Simulation summary

* Zr4TaWAu2 [No. 51], superlattice, 2/2 stacking: r2SCAN average bond length from Ta to its 8 closest atoms 2.933 Å